Sr(Hf) substitutional point defect at the 180° domain wall with (010) wall plane in FE orthorhombic Pca2_1 HfO2, DW type: tetragonal pattern conserved with no polar-layer offset, charge: -2, defect position in nonpolar parent cell: (0, 0, 0), DW area per defect: 53 Å², DW motion: O stays in its cation tetrahedron by r2SCAN+rVV10 (remark: not checked against measurements) → domain-wall propagation barrier in the absence of the defect, at equal wall area 0.264 eV
Bi in place of Pb at the 180° domain wall on (100) in tetragonal PbTiO3, with a and b clamped to SrTiO3, charge +1, defect at (0, 0, 0) of the non-polar parent's cell, one defect per 65 Å² of wall, wall moving held flat by r2SCAN on r2SCAN+rVV10 geometries (remark: not checked against measurements) → domain-wall propagation barrier in the absence of the defect, at equal wall area 0.331 eV
Sc_Ga + O_N complex at the (21-30)-plane 180° domain wall in wurtzite GaN, kinked IDB*, kink spacing 2½ cells, migrating by kink motion, charge state +1, defect at fractional coordinates (0.333, 0.667, 0) and (-0.333, 0.333, 0) of the nonpolar parent cell, one defect per 87 Å² of wall by r2SCAN+rVV10 (remark: not checked against measurements) → domain-wall propagation barrier in the absence of the defect, at equal wall area 1.138 eV
O in place of N at the 180° domain wall on (10-10) in wurtzite AlN, the zigzag inversion boundary IDB*, charge +1, one defect per 185 Å² of wall, wall moving held flat by HSE06 on r2SCAN+rVV10 geometries (remark: not checked against measurements) → domain-wall propagation barrier in the absence of the defect, at equal wall area 5.947 eV
Al_Hf + V_O complex at the (010)-plane 180° domain wall in Pca2₁ orthorhombic HfO2, same tetragonal distortion in both domains, no polar-layer offset, q = +1, complex at nonpolar parent coordinates (0, 0, 0) and (0.25, -0.25, 0.25), 3-coordinate O site, 53 Å² of DW per complex, DW motion without O leaving its cation tetrahedron by HSE06 on r2SCAN+rVV10 geometries (remark: not checked against measurements) → domain-wall propagation barrier in the absence of the defect, at equal wall area 0.254 eV
nitrogen substituting for oxygen at the 180-degree domain wall on (100) in tetragonal BaTiO3, SrTiO3-clamped a and b axes, net charge -1 on the defect, crystal coordinates (0.5, 0.5, 0) in the non-polar parent cell, defect density on the wall 1 per 65 Å², wall moving as a whole flat front by PBEsol on r2SCAN+rVV10 geometries (remark: not checked against measurements) → domain-wall propagation barrier in the absence of the defect, at equal wall area 0.307 eV
V_O at the 180° (100) DW in polar o-phase HfO2 (Pca2_1), tetragonal mode preserved across the wall, polar layers in registry, charge state 0, defect at (0.25, 0.25, 0.25) in the nonpolar parent cell, 4-fold coordinated O site, one defect per 51 Å² of wall, wall motion with O remaining inside its cation tetrahedron by LDA on r2SCAN+rVV10 geometries (remark: not checked against measurements; depends on the cell's width) → domain-wall propagation barrier in the absence of the defect, at equal wall area 0.316 eV
La in place of Hf paired with a vacancy of O at the 180° domain wall on (010) in polar orthorhombic (Pca21) Hf0.5Zr0.5O2, with the tetragonal pattern reversed and the polar layers in register, which is locally Pbca, cations ordered in planes that alternate along c, charge +1, defect at (0, 0, 0) and (-0.25, -0.25, 0.25) of the non-polar parent's cell, 3-fold O site, one defect per 53 Å² of wall, wall moving with oxygen crossing the cation plane by HSE06 on r2SCAN+rVV10 geometries (remark: not checked against measurements) → domain-wall propagation barrier in the absence of the defect, at equal wall area 0.849 eV
Ta in place of Li at the 180° domain wall on (11-20) in R3c LiTaO3, the Y wall, charge +4, defect at (0.25, 0.25, 0.25) of the non-polar parent's rhombohedral cell, one defect per 81 Å² of wall by r2SCAN+rVV10 (remark: not checked against measurements) → domain-wall propagation barrier in the absence of the defect, at equal wall area 0.130 eV
Sc in place of Al paired with O in place of N at the 180° domain wall on (11-20) in wurtzite AlN, the armchair inversion boundary, charge +1, defect at (0.333, 0.667, 0) and (0.333, 0.667, -0.5) of the non-polar parent's cell, one defect per 107 Å² of wall, wall moving held flat by r2SCAN on r2SCAN+rVV10 geometries (remark: not checked against measurements) → domain-wall propagation barrier in the absence of the defect, at equal wall area 2.048 eV
neodymium substituted for lithium at the 180° domain wall on the (11-20) plane of LiNbO3 (space group R3c), for the Y wall, with a charge-+2 defect at (0.25, 0.25, 0.25) in rhombohedral coordinates of the non-polar parent and a wall defect density of 1 per 82 Å² by HSE06 on r2SCAN+rVV10 geometries (remark: not checked against measurements) → domain-wall propagation barrier in the absence of the defect, at equal wall area 0.219 eV
C in place of N at the 180° domain wall on (10-10) in wurtzite AlN, the zigzag inversion boundary IDB*, at +4% biaxial strain across the polar axis, charge -1, one defect per 94 Å² of wall, wall moving held flat by PBEsol on r2SCAN+rVV10 geometries (remark: not checked against measurements) → domain-wall propagation barrier in the absence of the defect, at equal wall area 1.765 eV